Calculated properties

Task: estimate the transition-state theory on ωB97M-V//r²SCAN+rVV10 result for the reaction Ru(CO)3(tmm·H)* + H2 → RuH(CO)3* + tmm·H2 on hydroxylated monoclinic ZrO2(-111), with 4.5 bridging OH per nm², carrying the product of O-H* + Ru(tmm)(CO)3 → O-Ru(CO)3(tmm·H)* (supercell area 1.33 nm², p_gas = 10 Pa) (remark: not checked against measurements; with estimated vibrations).
Answer: log10 of the rate constant of the reaction from the adsorbed state in s⁻¹ (250 °C) -2.2

Q: What does PBEsol on rescaled r²SCAN geometries give for an extra O atom in amorphous W36Si14N50 (in one cell, at the highest saddle of the easiest endless path, with nearby atoms W 2.01, W 2.03, W 2.06, Si 2.11, N 2.23 Å away, without zero-point energy) (remark: not checked against measurements; for H in metallic glasses such barriers are mostly above the measured ones; a learned potential made the glass)?
A: The activation energy of permeation (per atom, from triplet O2 gas) is -0.78 eV and the activation energy of diffusion is 3.33 eV.

Q: What does rev-vdW-DF2 give for the band of the scissor of SiH2 bonded to C and Ge (one mode per cell) at the reacting site after the step SiH3CH3(g) → SiH2CH3* + H* (at the two atoms of one dimer (bare Si and bare Ge)) on bare Si(001) slab with the (2×1) reconstruction (computational cell 2.4 nm² in area) (remark: the product may have lower forms)?
A: The harmonic wavenumber is 903 cm-1.

Q: What does r²SCAN+rVV10 give for the reaction SiMe3(NMe2) → C5H14NSi* + H* (by C-H scission, on the surface's metal atoms; SiMe3(NMe2) = (dimethylamino)trimethylsilane) on (0001)-oriented Ru with a (2×2) superstructure of hcp-bound O (one O per four surface Ru atoms) (1.01 nm² of surface per supercell)?
A: The Bader charge of the reacting Ru atom at the transition state is 0.04 e, the Bader charge of the reacting C atom at the transition state is 0.47 e and the Bader charge of the reacting H atom at the transition state is -0.16 e.

Task: estimate the r²SCAN result for an O atom (bonded to 4 In at 2.10 to 2.38 Å) in amorphous-phase In2O3 (quenched structure 3, no defects) (remark: such values missed their lab check; a learned potential made the glass; the sign means little, as η is near 1).
Answer: quadrupole coupling C_Q of ¹⁷O 2.27 MHz and field-gradient asymmetry η 0.99

Task: estimate the r²SCAN ΔSCF on r²SCAN+rVV10 geometries result for a Zn atom (in C2H5Zn; bonded to C, and to 2 Si and 2 Ni of the surface) of reacted ZnEt2 (split into C2H5Zn (on Ni and Si) and C2H5 (on Si)) on bare NiSi(010), in the setting Pnma, whose b is the shortest axis (coverage 0.44 per nm²) (remark: not checked against measurements; the thin slab distorts; the surface is metastable, as it has a lower form; other products may be lower).
Answer: core-level Zn 2p3/2 binding-energy shift (relative to Zn bonded to 2 C in gaseous ZnEt2, after adding the adsorbate-free surface's work function) -2.47 eV, initial-state part of the Zn 2p3/2 shift (relative to Zn bonded to 2 C in gaseous ZnEt2, after adding the adsorbate-free surface's work function) 0.92 eV and final-state (screening) part of the Zn 2p3/2 shift (relative to Zn bonded to 2 C in gaseous ZnEt2, after adding the adsorbate-free surface's work function) -3.39 eV

Task: estimate the r²SCAN on r²SCAN+rVV10 geometries result for an N atom (bonded to 2 C and Hf) of intact adsorbed Hf(NMe2)4 on bare β-Si3N4(0001) (coverage 0.67 per nm²) (remark: the surface is metastable, as it has a lower form; partly dissociated, with a bond stretched by over 18%).
Answer: Bader charge of N (ground state) -1.27 e, Bader charge of N (with the core hole, counting its charge) -1.19 e and adsorbate's gain of Bader electrons with the core hole (which overstates the charge transfer) 0.26

Q: What does rev-vdW-DF2 give for the reaction BCl* + H* → HCl* + B* on Mo(321) (remark: not checked against measurements)?
A: The reaction energy (each species adsorbed separately) is 2.01 eV.

Q: What does r²SCAN with HSE06 band edges give for a Sn-for-P substitution (Sn(P)) in zinc-blende AlP (remark: such peaks were too low in GaN; this method missed its lab check on levels)?
A: The emission peak if radiative (hole capture at charge -1) is 1.06 eV.

Q: What does collision-limit rate theory on r²SCAN-D4//ωB97X-D3(BJ) give for the protolytic elimination of HF from AlF3 + N2H4 to form Al(NH2NH)F2 in the gas phase (remark: the same calculation in ωB97M-V missed its lab check on rates; no saddle was found, and the real rate may be far lower; the pair may be trapped as a complex)?
A: The log10 of an upper bound on the rate constant in cm³ molecule⁻¹ s⁻¹ (100 °C, high-pressure limit) is -18.5, the log10 of an upper bound on the rate constant in cm³ molecule⁻¹ s⁻¹ (200 °C, high-pressure limit) is -16.6, the log10 of an upper bound on the rate constant in cm³ molecule⁻¹ s⁻¹ (300 °C, high-pressure limit) is -15.3 and the log10 of an upper bound on the rate constant in cm³ molecule⁻¹ s⁻¹ (400 °C, high-pressure limit) is -14.3.

Q: What does HSE06-D3(BJ)//r²SCAN+rVV10 give for the reaction Al* + 3 F* + 2 SiCl4(g) → Al vacancy + AlFCl2(g) + 2 SiFCl3(g) at a top Al atom (originally bonded to 5 F) on α-AlF3(01-12) at its fivefold-coordinated site (periodic surface cell, 1.92 nm² in area) (remark: r2SCAN+rVV10 missed its lab check on which materials etch)?
A: The overall reaction energy per atom removed is 4.67 eV.

Q: What does transition-state theory on r²SCAN+rVV10 give for MoOCl4 adsorbed on a full inhibitor layer of butylphosphonic acid (bound by BuPO3H2 → PC4H10O3* + ½ H2; 5.4 per nm²) on bare W(110) slab (1.48 nm² of surface per supercell) (remark: not checked against measurements; each molecule is taken to wait as the bound ion; the adsorbed precursor is ionized, so this holds only at about one per cell; with estimated vibrations)?
A: The Arrhenius activation energy of molecular desorption (400 °C) is 2.29 eV, the log10 of the prefactor of molecular desorption in s⁻¹ (400 °C) is 16.6, the log10 of the rate constant of molecular desorption in s⁻¹ (250 °C) is -5.5, the log10 of the rate constant of molecular desorption in s⁻¹ (400 °C) is -0.6 and the log10 of the rate constant of molecular desorption in s⁻¹ (550 °C) is 2.5.

Task: estimate the r²SCAN+rVV10//rev-vdW-DF2 result for rutile NiF2 (remark: not checked against measurements; open d shells are described poorly without a U).
Answer: harmonic free energy of formation at 200 °C (from solid Ni and F2 gas at 1 bar) -2.037 eV/atom, harmonic free energy of formation at 300 °C (from solid Ni and F2 gas at 1 bar) -1.983 eV/atom and harmonic free energy of formation at 400 °C (from solid Ni and F2 gas at 1 bar) -1.930 eV/atom

Task: estimate the rev-vdW-DF2//r²SCAN+rVV10 result for SiMe3Cl adsorbed on diamond(100)-(2×1), with one H on each dimer atom (coverage 0.99 per nm², intact) (remark: not checked against measurements).
Answer: adsorption energy (negative if bound) -0.32 eV

Q: What does HSE06 on r²SCAN geometries give for an O atom (bonded to 3 In; 2.83 Å from the defect) at interstitial H (charge -1; as a hydroxyl; nearest metals Zn at 2.5 Å, In at 2.6 Å, In at 2.7 Å, In at 3.4 Å and In at 3.6 Å) in a-InGaZnO (In:Ga:Zn = 10:1:1) (remark: such values missed their lab check; a learned potential made the glass; it may ionize in a larger cell; metals trap two of the electrons, and in HSE06 such forms are almost never as stable as charge +1; includes a lasting rearrangement of the glass)?
A: The quadrupole coupling C_Q of ¹⁷O is 3.13 MHz.

Task: estimate the RPBE//rev-vdW-DF2 result for the (1 1 1) surface plane of Al2Cu (space group I4/mcm) (outer planes as cut: Al/Cu2/Al/Al2 at depths of 0.0/0.2/0.4/1.0 Å, axes: 6.0 × 6.0 × 4.9 Å) (remark: not checked against measurements).
Answer: surface energy (at mid-range chemical potentials) 1.06 J/m²

Task: estimate the RPBE//rev-vdW-DF2 result for the reaction CHOH* → CH* + OH* on Si-terminated Mo5Si3(110).
Answer: activation barrier from the adsorbed reactant 0.05 eV

Task: estimate the DD-PBE0 on HSE06 geometries result for the vacancy-vacancy pair (V(Hf)–V(O)) in monoclinic HfO2 (space group P21/c) (charge state -3, total spin 1/2, O site with CN = 3 (avg. O–Hf 2.08 Å), point group ≈ C1).
Answer: net spin on all the Hf atoms 0.69 electrons and net spin on all the O atoms 0.31 electrons

Task: estimate the r²SCAN+rVV10 result for the 6-cation-layer rutile (P42/mnm) TiO2(101) slab in vacuum (7 adsorbed H2O per face in a 2×1 cell (50 Å²)) (remark: not checked against measurements; some molecules are loosely bound and turn easily; sensitive to the arrangement of H).
Answer: effective coordination number in cation layer 1 (counted from the face with the higher vacuum level) 5.5, effective coordination number in cation layer 2 (counted from the face with the higher vacuum level) 5.9, effective coordination number in cation layer 3 (counted from the face with the higher vacuum level) 6.0, effective coordination number in cation layer 4 (counted from the face with the higher vacuum level) 5.9, effective coordination number in cation layer 5 (counted from the face with the higher vacuum level) 6.0 and effective coordination number in cation layer 6 (counted from the face with the higher vacuum level) 5.6

Task: estimate the r²SCAN + spin-orbit coupling + Boltzmann transport with a constant mean free path result for Ni3Sn-type Al3La (geometry optimized at the r²SCAN level) (remark: the same calculation in r2SCAN missed its lab check; the mean Hall coefficient's sign depends on the scattering that is assumed; so anisotropic that a polycrystal's value can lie far from the mean).
Answer: ordinary weak-field Hall coefficient at 295 K (negative if electron-like) (field along a) 2.91 ×10⁻¹⁰ m³/C, ordinary weak-field Hall coefficient at 295 K (negative if electron-like) (field along c) -9.88 ×10⁻¹⁰ m³/C and ordinary weak-field Hall coefficient at 295 K (negative if electron-like) (averaged over directions) -1.35 ×10⁻¹⁰ m³/C

Q: What does rev-vdW-DF2 give for Ru(CH3NC(CH3)NCH2)* on Al-terminated RuAl(100)?
A: The net Bader charge on the adsorbate is -2.62 e, the work function change on adsorption (one adsorbate per 1.07 nm²) is -0.30 eV and the highest harmonic wavenumber of the adsorbate is 3056 cm-1.

Task: estimate the harmonic transition-state theory on rev-vdW-DF2 result for the reaction BCl2* → BCl* + Cl* on Rh(211) (remark: this method missed its lab check on barriers).
Answer: log10 of the forward rate constant in s⁻¹ (200 °C) 12.6, log10 of the forward rate constant in s⁻¹ (300 °C) 12.6, log10 of the forward rate constant in s⁻¹ (400 °C) 12.6 and log10 of the backward rate constant in s⁻¹ (300 °C, per site at unit coverages) 1.6

Q: What does HSE give for a Fe-for-Al substitution (Fe(Al)) in α-Al2O3 (space group R-3c) (charge +2, spin 3/2, about C3 symmetry, nucleus: O with 1 Fe at 1.80 Å and 3 Al at 1.93 to 2.13 Å, 1.8 Å from the atom with the most spin, mean of 3 alike)?
A: The isotropic ¹⁷O hyperfine coupling a is -6.73 MHz, the axial ¹⁷O hyperfine coupling b (A∥ = a + 2b) is 6.76 MHz, the quadrupole coupling eQVzz/h of ¹⁷O is -5.98 MHz, the field-gradient asymmetry η is 0.35, the net spin on the atom (in its Voronoi cell) is 0.078 electrons and the net s spin on the atom (in its PAW sphere) is 0.003 electrons.

Task: estimate the PBE0-D3(BJ) on r²SCAN+rVV10 geometries result for the reaction Si-N + NH3 → Si-NH2 + H-N of one molecule with one Si-N bond in amorphous SiOCN with 11 at.% H (Si40O40N18C10H14 model) (one representative 1.77 Å bond, attacked Si coordinated by 1 O and 3 N, leaving N by 3 Si at 119° and 122° to that bond) (remark: the glass is a bond-switching model; the highest of 2 saddles).
Answer: calculated gap of the cell at Γ (at the transition state) 6.05 eV